{"compound": "pristine am-InGaZnO4 surface", "system": "surface Ga atom (bonded to 3 O, and to N of the adsorbate; 2.6 Å below the adsorbate-free surface's top heavy atom) beside the adsorbed product of the step Hf(NMe2)3* → Hf(NMe2)2* + NMe2* (earlier: Hf(NMe2)4 dissociates at its bond to NMe2), surface coverage 0.86 nm⁻²", "method": "r2SCAN+rVV10", "remark": "one small patch, and a learned potential made the glass; the product may have lower forms", "shortest Ga–O bond [Å]": 1.81, "distance from Ga to its farthest bonded O neighbor [Å]": 1.89, "Ga–N bond length to the adsorbate [Å]": 1.92}
{"compound": "hydroxylated (010) face of beta-Ga2O3 bearing 5.8 terminal and 5.8 bridging OH groups per square nanometer", "system": "surface Ga atom (bonded to 5 O, and to O of the adsorbate; 1.7 Å below the adsorbate-free surface's top heavy atom) beside the adsorbed product of the step O-Sn(NMe2)3* + H2O → O-Sn(NMe2)2(OH)* + HNMe2 (earlier: Sn(NMe2)4 binds at O-H and loses NMe2 as HNMe2), surface coverage 0.73 nm⁻²", "method": "r2SCAN+rVV10", "remark": "the product may have lower forms", "shortest Ga–O bond [Å]": 1.93, "distance from Ga to its farthest bonded O neighbor [Å]": 2.08, "Ga–O bond length to the adsorbate [Å]": 2.01}